First-principles data

the gas-phase dissociation MgCl(NEtMe) → Mg(NEtMe) + Cl was studied in CCSD(T)//ωB97X-D3(BJ) (remark: not checked against measurements), where its bond dissociation energy D_0 equals 4.89 eV.
The reaction 1/2 O2(g) → O(surface) on clean Au(111) surface after uptake of 6.9 O atoms/nm² (surface area of 0.87 nm² per cell) was studied in rev-vdW-DF2//r2SCAN+rVV10 (remark: r2SCAN+rVV10 missed its lab check; a rebuilt layer, which a real surface needn't reach), where its cumulative average reaction energy up to this coverage, starting from zero equals -0.17 eV and its average reaction energy from 4.6 per nm² to this coverage equals -0.33 eV.
Within r²SCAN, V_P at the In core of the 30° Shockley partial dislocation in In1 P1 (F-43m, no. 216) (Burgers vector 1/6⟨112⟩, line along ⟨110⟩, glide plane (111), core structure: glide set, with its core atoms paired along the line, one defect per 16.7 Å of line) (remark: not checked against measurements; includes the potential of a charged line, which depends on the cell) is found to have a (+1/-1) transition level above the bulk valence band maximum for the defect at the dislocation core of 0.80 eV.
the reactant complex for gas-phase oxidative addition of CH<sub>3</sub>CH<sub>2</sub>I to NiCl<sub>2</sub> to give Ni(C<sub>2</sub>H<sub>5</sub>)Cl<sub>2</sub>I (triplet electronic state) was studied in ωB97X-D3(BJ), where its C-I bond length (bond that breaks during the reaction) equals 2.13 Å, its Mayer bond order of the reaction's scissile C–I bond equals 1.00, its Ni–C distance (bond formed in the reaction) equals 3.68 Å, its Ni–C Mayer BO (bond made in the reaction) equals 0.00, its Ni–I distance (bond formed in the reaction) equals 2.60 Å and its Ni–I Mayer BO (bond made in the reaction) equals 0.57.
Within LDA, a rutile cell of 24 TiO<sub>2</sub> formula units with 2 Ti replaced with Sc and 1 O atom removed (lowest in energy of the arrangements tried, relaxed to σ<sub>ij</sub> = 0, P1 space group, indexed on the ideal rutile cell with a ≤ b) (remark: not checked against measurements; the cell is polar, so this may be a frozen ferroelectric's response; undoped rutile TiO2 comes out much too soft; includes local shifts around the defects) is found to have an ionic polarization calculated from formal charges of 1.6 μC cm⁻².
A Zn atom (bonded to 4 O at 1.94 to 2.02 Å) (the lower in coupling of 2 such) in amorphous In-Zn oxide (In:Zn = 1:5) (defect-free, quenched sample 4) was studied in HSE06 on r2SCAN geometries (remark: such values missed their lab check; a learned potential made the glass), where its ⁶⁷Zn quadrupolar coupling constant C_Q equals -13.5 MHz.
Ge on Ga's site next to interstitial N in wurtzite GaN (P63mc) (in its lowest form at each charge) was studied in DD-r2SCAN (remark: the pair may not be bound; not checked against measurements), where its lowest principal elastic dipole moment at charge +2 and E<sub>F</sub> = E<sub>v</sub> (positive sign: defect expands the lattice) equals 12.1 eV, its P<sub>2</sub> (principal elastic dipole components ordered P<sub>1</sub> ≤ P<sub>2</sub> ≤ P<sub>3</sub>, positive = expansive), q = +2, E<sub>F</sub> = E<sub>VBM</sub> equals 15.1 eV and its maximum principal elastic dipole, charge +2, E<sub>F</sub> − E<sub>VBM</sub> = 0 (positive for expansion) equals 22.8 eV.
Within LAK on r2SCAN geometries, an O atom (bonded to 2 In, 1 Ga and 1 Zn; 3.15 Å from the defect) at interstitial H (charge -1; as H on metal; nearest metals Zn at 1.7 Å, In at 1.8 Å, Ga at 2.8 Å, In at 3.3 Å and In at 3.4 Å) in amorphous indium gallium zinc oxide with an atomic ratio of In:Ga:Zn = 4:1:1 (remark: such values missed their lab check; a learned potential made the glass; usually not the lowest form at this charge) is found to have a ¹⁷O NMR quadrupolar coupling parameter C_Q of -1.47 MHz.
Cleavage fracture on (0001) planes in O1 Zn1 (P6<sub>3</sub>mc, no. 186) (wurtzite, cleaved between planes 1.98 Å apart, Zn-terminated on one face and O-terminated on the other) was studied in PBEsol on rescaled r2SCAN geometries (remark: not checked against measurements; may depend on the slab's thickness), where its relaxed W<sub>sep</sub> (1×1 cell, total for the two surfaces) equals 3.57 J m-2 and its ideal work of separation W<sub>sep</sub> to create two unrelaxed surfaces equals 4.03 J m-2.
O<sub>2</sub> adsorbed on Cl-precovered Ir(111) with 7.8 Cl atoms per nm² (in-plane cell area 1.03 nm²) was studied in rev-vdW-DF2 (remark: this method missed its lab check on clean surfaces; the layer rearranges into a higher form than its reference, and a lower one may exist; the search may have missed a lower arrangement of the layer), where its energy of adsorption (negative = exothermic) equals -0.92 eV and its change in adsorption energy relative to the clean surface (positive = weaker binding) equals 0.67 eV.
The band of the umbrella of CH3 bonded to O (2 modes per cell) at the reacting site after the step N-H* + SiPh(OMe)3 → N-SiPh(OMe)2* + MeOH on β-Si<sub>3</sub>N<sub>4</sub>(0001) (NH<sub>2</sub>: 6.0 nm⁻², NH: 6.0 nm⁻²) (in-plane cell area of 1.5 nm²) was studied in r2SCAN+rVV10 (remark: not checked against measurements; the product may have lower forms), where its IR intensity per cell from the dynamic dipole normal to the surface equals 1.4 km/mol.
gaseous InBr3(NHMe2) (name: tribromo(dimethylamine)indium) was studied in G0W0@ωB97X-D3(BJ)//ωB97X-D3(BJ), where its vertical ionization energy from occupied level 1 (counted from the HOMO, degenerate levels as one) equals 10.3 eV.
A C atom (in CHO2Ru; bonded to H and 2 O) of the adsorbed product of the step O-Ru(C5H5)* + HCOOH → O-Ru(O2CH)* + CpH (earlier: RuCp2 binds at O-H and loses Cp as CpH) on α-cristobalite SiO2(101) with 4.9 single silanols per nm² (coverage 0.61 per nm²) was studied in r2SCAN ΔSCF on r2SCAN+rVV10 geometries (remark: not checked against measurements; the product may have lower forms), where its initial-state effect on the carbon 1s binding-energy shift with respect to C bound to H and 2 O in gas-phase HCOOH equals 0.55 eV.
An O atom (neighbours Ga at 1.91 Å (which has 4 O), Zn at 2.01 Å (3 O), Zn at 2.01 Å (4 O), Zn at 2.01 Å (4 O); 2.94 Å from the defect) at an O vacancy holding one H (charge +1; as H on metal; the missing O was bonded to 1 Ga and 3 Zn; nearest metals Zn at 1.7 Å, Zn at 2.3 Å, Zn at 2.5 Å, Zn at 2.6 Å and Ga at 3.3 Å) in amorphous oxide of Ga and Zn in the atomic ratio 1:2 was studied in LAK on r2SCAN geometries (remark: such values missed their lab check; a learned potential made the glass; includes a lasting rearrangement of the glass), where its ¹⁷O NMR quadrupolar coupling parameter C_Q equals 2.15 MHz and its asymmetry parameter η of the electric field gradient tensor equals 0.67.
HCHO* → HCO* + H* on Rh(111) with 2.5 Me-amd per nm² (1.57 nm² cell, Me-amd: N,N'-dimethylacetamidinate) was studied in optB88-vdW//rev-vdW-DF2 (remark: the same calculation in rev-vdW-DF2 missed its lab check on clean surfaces' barriers; any barrier to entering the layer is left out), where its transition-state energy referenced to the vapor-phase reactant equals -1.04 eV.
Within HISS, interstitial-type O defect near the boundary of non-crystalline HfO<sub>2</sub> on non-crystalline InGaZn<sub>4</sub>O<sub>7</sub> (on the a-InGaZn<sub>4</sub>O<sub>7</sub> side, 1.0 Å from interface 2, bonds: 2 O at charge +2, 2 Hf and 1 Zn at charge -2) (remark: one site in one model; a metastable level in HSE06; includes a wider rearrangement of the stack; not converged with the cell's size; its depth differs with its charge; the same calculation in HSE06 missed its lab check) is found to have a (-1/-2) charge transition level above the VBM of amorphous InGaZn<sub>4</sub>O<sub>7</sub> of 1.84 eV.
an interstitial Ag impurity in carbon-doped silicon oxide (SiCOH) with 2 CH3 per 3 Si (net charge +1, mean of the cells) was studied in r²SCAN (remark: the glass is a bond-switching model), where its Bader charge of Ag at the migration saddle point equals 0.71 e, its total magnetic moment at the transition state of migration equals 0.0 Bohr magnetons, its distance between Ag and the closest neighboring atom in the activated state of migration equals 2.11 Å and its glass strain energy at the top of the migration barrier equals 0.53 eV.
The point defect Ir<sub>Hf</sub> in monoclinic HfO<sub>2</sub> (P2<sub>1</sub>/c, no. 14) (charge -2, spin 1/2, about C1 symmetry, nucleus: O with 1 Ir at 1.93 Å and 2 Hf at 2.01 to 2.12 Å, 1.93 Å from the atom with the most spin) was studied in HSE06 (remark: this charge is never the stable one), where its p contribution to the site's PAW-sphere spin magnetisation equals 0.061 electrons.
S substituting for Cu at the (211) twin boundary in θ-CuAl<sub>2</sub> (substitutional at the most compressed Cu site, one solute per 0.74 nm²) was studied in r²SCAN (remark: not checked against measurements), where its segregation energy from its most stable form, off the lattice sites beside an empty Cu site, in bulk CuAl2 (negative if bound) equals 0.12 eV.
Within PBEsol ΔSCF on r2SCAN+rVV10 geometries, a C atom (in C5HF6O2; bonded to 3 F and C; one of 2 alike) of reacted hexafluoroacetylacetone (enol) (split into C5HF6O2 (on Sn) and H (on O)) on bare SnO<sub>2</sub> rutile (110) surface (θ = 0.78 nm⁻²) (remark: its lab check passed, but had no case like this; other products may be lower) is found to have a C 1s binding energy (referenced to the vacuum level of the adsorbate-free surface, calibrated to one measured line) of 297.64 eV.
A surface Mo atom (bonded to 10 Mo, and to N of the adsorbate; 0.1 Å above the adsorbate-free surface's top heavy atom; one of 5 alike) beside reacted W(NtBu)2(NMe2)2 (split into C10H24N3W (on Mo) and C2H6N (on Mo)) on pristine Mo(110) (θ = 0.65 nm⁻²) was studied in PBEsol ΔSCF on r2SCAN+rVV10 geometries (remark: its lab check passed, but had no case like this; other products may be lower), where its Mo 3d5/2 core-level binding energy relative to E<sub>F</sub> (calibrated against one experimental peak) equals 227.84 eV and its Mo 3d5/2 chemical shift referenced to the substrate's own Mo 3d5/2 line equals -0.06 eV.
a metal-ferroelectric-metal stack of (001)-oriented Pca2_1 Hf<sub>0.5</sub>Zr<sub>0.5</sub>O<sub>2</sub> and Si-terminated CoSi<sub>2</sub>(001) at zero bias (8 cation planes thick, ordered alloy, fluorite-type CoSi2 strained to fit the film, abrupt single-domain model, polarization counted from cubic fluorite, with 1/2 O removed for each outermost cation at its top interface) was studied in RPBE on r2SCAN+rVV10 geometries (remark: not checked against measurements; the electrode is strained by up to 5.1%), where its difference in average electron barrier height of the two interfaces (polarization up minus down) equals -0.26 eV and its energy per unit area for upward polarization relative to downward equals 0.09 J m-2.
The removal of one surface atom as GeH4(g) on Ge(111), each top Ge atom capped by one H, after adsorption of 6.4 H nm⁻² (surface area of 1.25 nm² per cell) was studied in HSE06//r2SCAN+rVV10 (remark: not checked against measurements; a rebuilt layer, which a real surface needn't reach; an upper bound), where its ΔE<sub>removal</sub> at the most favorable site found, with any ligands drawn from the surface equals 0.74 eV.
Within HSE06-D3(BJ) on r2SCAN+rVV10 geometries, an antiparallel bilayer of H-WTe2 on PtS2 in AbC CbC stacking (stacking notation starts at the bottom, capitals mark anions, common in-plane lattice imposed on the layers) (remark: not checked against measurements) is found to have an electrostatic potential of the top vacuum region relative to the bottom one of 64.1 mV.
Within r2SCAN on r2SCAN+rVV10 geometries, an N atom (in C12H31MoN4, which has no bond to the surface; bonded to C and Mo; one of 2 alike) of reacted Mo(NtBu)2(NMe2)2 (turned into C12H31MoN4 (with H from the slab, with no bond to the surface)) on H-covered Ru(0001) (θ = 1 ML, fcc sites) (θ = 0.63 nm⁻²) (remark: other products may be lower) is found to have a ground-state q<sub>Bader</sub>(N) of -1.15 e and a range of initial-state N 1s core-level shifts among like atoms (max − min) of 0.15 eV.
An O atom (neighbours Ga at 1.83 Å (which has 4 O), Ga at 1.85 Å (4 O), Zn at 2.05 Å (4 O)) in amorphous oxide of Ga and Zn in the atomic ratio 1:1 (pristine, quenched model 3) was studied in r2SCAN ΔSCF (remark: not checked against measurements; a learned potential made the glass), where its O 1s XPS binding energy shift vs. the mean over O atoms in the defect-free film equals -0.13 eV.
the reaction Hf(NH2)Cp2Cl2* → Hf(HCl)Cp2(NH)Cl* on Hf/N-terminated HfN(100) was studied in harmonic transition-state theory on optB88-vdW//rev-vdW-DF2 (remark: the same calculation in rev-vdW-DF2 missed its lab check on barriers; an adsorbate's ring lies on the surface, and has nearly left its metal; the path's real top is probably higher; only an estimate, as no saddle converged), where its lg(k<sub>fwd</sub>/s⁻¹) at 200 °C equals -13.6, its lg(k<sub>fwd</sub>/s⁻¹) at 300 °C equals -9.0, its lg(k<sub>fwd</sub>/s⁻¹) at 400 °C equals -5.7 and its log10 k<sub>r</sub> (s⁻¹) for the reverse reaction at 300 °C equals 1.8.
The point defect B<sub>Si</sub> in zinc-blende GeSi (ordered cell, defect charge -1) was studied in r2SCAN + T-matrix (remark: not checked against measurements; the real, disordered material conducts heat much less well), where its frequency of the lowest phonon-scattering resonance, sharp or broad, determined from scattering phase shifts equals 4.8 THz.
a free-standing (111) film of 6 cation layers cut from polar orthorhombic (Pca21) HfO2 (polar axis c, 1×2 cell, with 2 × (OH⁻ added on the positive face and H⁺ added on the negative face), doped with 2 Y for Hf and 1 O vacancy per 90 Å² cell, dopants in the middle layers) was studied in LDA on r2SCAN+rVV10 geometries (remark: not checked against measurements; sensitive to the arrangement of H; its sign can depend on which middle layer the dopants took), where its doping-induced change in the vacuum level difference (positive polar surface minus negative polar surface) equals -0.40 eV.
Within r2SCAN+rVV10, the etch step ClF3(g) → ClF (near the surface, with no covalent bond to it) + F (on 1 As) + F (on 1 In) (ClF3 breaking its Cl-F bond) on bare In0.5Ga0.5As(110) (1.46 nm² cell) (remark: a lower product lies off this path; the alloy is an ordered stand-in) is found to have a zero-point term in the energy of reaction, referenced to the separated reactants of -0.02 eV.
An ordered monolayer of the carboxylic acid C8H8O2 (R-COOH → RCOO* + H*, R = benzyl, H* on a surface anion) on bare monoclinic ZrO2(-111) (2.25 molecules per nm², 1 per cell) was studied in r2SCAN+rVV10 on rev-vdW-DF2 geometries (remark: this kind of calculation missed its lab check; such changes were mostly too negative), where its Φ<sub>coated</sub> − Φ<sub>uncoated</sub> (step in E<sub>vac</sub> at zero band bending) equals -1.11 eV.
substitutional W on the Al sublattice at the Σ9 (221)/[1-10] STGB in CsCl-type NiAl (1 solute atom per 0.74 nm²) was studied in r²SCAN (remark: not checked against measurements; the cut leaves faces that lie above the crystal's plain ones), where its Rice-Wang embrittlement energy per solute atom, signed negative for embrittlers and positive for cohesion enhancers, solute at its lowest-energy site on either fracture surface equals 0.10 eV, its change in work of separation per unit area (solute at its most stable site on either fracture surface) equals 0.02 J m-2 and its free-surface segregation energy ΔE<sub>seg</sub>^FS in NiAl, relative to the solute on a substitutional bulk site, for the most stable site on either fracture surface (negative = segregation favored) equals -0.69 eV.